At the SevenNet-l3i5 (machine-learned potential) level, Ba3SrTa2O9 (P-3m1) shows a modulus of rigidity (Hill average) of 50.88 GPa, a Hill Young's modulus E$_H$ of 127.7 GPa, a C$_{11}$ of 187.6 GPa, a C$_{12}$ of 64.83 GPa, a C$_{13}$ of 58.24 GPa and a C$_{33}$ of 92.82 GPa.

According to PET-OMat-S (machine-learned potential), monoclinic Sr$_5$Zn$_2$ (C2/c, monoclinic) has a modulus of rigidity (Hill average) of 5.88 GPa, a Hill Young's modulus E$_H$ of 15.73 GPa, a Poisson's ratio (Voigt–Reuss–Hill average) of 0.336, a speed of sound (longitudinal, polycrystalline) of 2.720 km s⁻¹, a polycrystalline shear wave velocity of 1.350 km s⁻¹ and a Debye characteristic temperature from elastic data of 130.0 K.

At the MACE-MPA-0 (machine-learned potential) level, monoclinic PdPt$_5$Sn$_8$ (P2/m, monoclinic) shows a modulus of rigidity (Hill average) of 27.58 GPa, a Hill Young's modulus E$_H$ of 75.65 GPa, a highest Γ-point phonon frequency of the simulation cell of 176.7 cm⁻¹, a Pt$_3$Sn$_4$–Pd$_3$Sn$_4$ mixing energy (R$\bar{3}$m endmembers as reference) of -7.519 meV/atom, a Poisson's ratio (Voigt–Reuss–Hill average) of 0.371 and a speed of sound (longitudinal, polycrystalline) of 3.497 km s⁻¹.

According to PET-OMat-S (machine-learned potential), rhombohedral Y$_4$Pd$_2$Ag (R$\bar{3}$m, rhombohedral) has a modulus of rigidity (Hill average) of 19.34 GPa, a Hill Young's modulus E$_H$ of 52.90 GPa, a C$_{11}$ of 89.94 GPa, a C$_{12}$ of 59.26 GPa, a C$_{13}$ of 53.45 GPa and a C$_{33}$ of 88.49 GPa.

According to PET-OMat-S (machine-learned potential), ScHfIrCo (F-43m) has a modulus of rigidity (Hill average) of 69.97 GPa, a Hill Young's modulus E$_H$ of 182.5 GPa, a C$_{11}$ of 242.6 GPa, a C$_{12}$ of 111.5 GPa, a C$_{44}$ of 73.10 GPa and a Poisson's ratio (Voigt–Reuss–Hill average) of 0.304.

According to MACE-MPA-0 (machine-learned potential), tetragonal Ta$_4$V$_4$Fe$_3$Co (P4/nbm, tetragonal) has a modulus of rigidity (Hill average) of 57.81 GPa, a Hill Young's modulus E$_H$ of 155.7 GPa, a C$_{11}$ of 263.4 GPa, a C$_{12}$ of 153.6 GPa, a C$_{13}$ of 114.1 GPa and a C$_{33}$ of 242.9 GPa.

According to PET-MAD-S 1.6 (machine-learned potential), LiAg3Pb4Te4F4 (I-42m) has a modulus of rigidity (Hill average) of 15.08 GPa, a Hill Young's modulus E$_H$ of 41.05 GPa, a highest Γ-point phonon frequency of the simulation cell of 278.6 cm⁻¹, an AgPbTeF–LiPbTeF mixing energy (P4/nmm endmembers as reference) of 0.881 meV/atom, a Poisson's ratio (Voigt–Reuss–Hill average) of 0.361 and a speed of sound (longitudinal, polycrystalline) of 2.942 km s⁻¹.

According to r²SCAN, rhombohedral LiFeHfTiO$_6$ (R3, rhombohedral) has a modulus of rigidity (Hill average) of 64.19 GPa, a Hill Young's modulus E$_H$ of 168.3 GPa, a C$_{11}$ of 283.1 GPa, a C$_{12}$ of 131.0 GPa, a C$_{13}$ of 75.46 GPa and a C$_{33}$ of 225.9 GPa.